Computed values

BiAg<sub>5</sub>F<sub>8</sub> (space group C2/m) by DFT-LDA → CBM effective mass 1.66 m0
Fr2RbBiF6 (space group Fm-3m) by HSE12 → CBM effective mass 1.26 m0
SrH<sub>4</sub>O<sub>2</sub>BrCl (space group Cm) by DFT-LDA → CBM effective mass 0.40 m0
Ba3Cd3SbAs2H3 (space group R3) by DFT (PBEsol) → CBM effective mass 0.15 m0
Sr2MnCdO2Se2 (space group Cm) by HSEsol → CBM effective mass 0.25 m0
ZnPbSeTe (space group Cc) by DFT-LDA (remark: doubtful) → CBM effective mass 0.28 m0
Ga<sub>3</sub>InTe<sub>10</sub> (space group Cm) by r²SCAN+D3(BJ) → CBM effective mass 0.31 m0
WHg<sub>2</sub>MgN<sub>4</sub> (space group I-42m) by BLYP → CBM effective mass 0.39 m0
MgPbS<sub>2</sub> (space group C2/m) by rVV10 (remark: doubtful: it relaxed to a cell whose proportions differ from the given one's by over 8%) → CBM effective mass 0.32 m0
Ta<sub>3</sub>NaRb<sub>2</sub>O<sub>9</sub> (space group P-3m1) by r2SCAN meta-GGA → CBM effective mass 0.42 m0
TlPS<sub>2</sub>TeSe (space group P1) by r2SCAN meta-GGA (remark: doubtful) → CBM effective mass 0.35 m0
SnSiSe3 (space group P21/c) by DFT-LDA → CBM effective mass 0.46 m0
ZnPb<sub>3</sub>SSe<sub>3</sub> (space group Amm2) by r²SCAN+rVV10+SOC → CBM effective mass 0.16 m0
LaAsS2 (space group Cm) by r2SCAN meta-GGA → CBM effective mass 0.56 m0
ZnC<sub>2</sub>N<sub>2</sub>S<sub>2</sub> (space group C2/m) by r²SCAN+rVV10 → CBM effective mass 1.15 m0
CsGeSeS<sub>2</sub> (space group P1) by r2SCAN meta-GGA → CBM effective mass 0.88 m0
KBiW2O8 (space group I-4) by DFT-LDA → CBM effective mass 0.96 m0
ScMgTlCl<sub>6</sub> (space group P312) by r2SCAN meta-GGA (remark: doubtful) → CBM effective mass 2.54 m0
Al<sub>2</sub>InTe<sub>3</sub> (space group C2/m) by rVV10 → CBM effective mass 0.19 m0
SnGe2SiO8 (space group C2/m) by DFT (PBEsol) → CBM effective mass 0.26 m0
AlK<sub>2</sub>H<sub>5</sub> (space group P4/mmm) by DFT-LDA → CBM effective mass 0.44 m0
Zn<sub>4</sub>CdS<sub>3</sub>Te<sub>2</sub> (space group Imm2) by TASK → CBM effective mass 0.20 m0
ZnCdNa<sub>2</sub>F<sub>6</sub> (space group Fm-3m) by HLE17 → CBM effective mass 0.56 m0
SnCd<sub>2</sub>S<sub>4</sub> (space group I-42m) by TASK → CBM effective mass 0.36 m0